We ran r²SCAN+rVV10 on the reaction Ru(EtCp)2 → C14H17Ru* + H* (by C-H scission; Ru(EtCp)2 = bis(ethylcyclopentadienyl)ruthenium) at a full inhibitor layer of imidazole (bound by imidazole → C3H3N2* + ½ H2; 4.4 per nm²), less one molecule per cell, on clean Ru(0001) (A = 1.57 nm² per cell) and found that its partial charge of the reacting Ru atom at the transition state from Bader analysis is 0.15 e, its partial charge of the reacting C atom at the transition state from Bader analysis is -0.26 e and its partial charge of the reacting H atom at the transition state from Bader analysis is -0.06 e.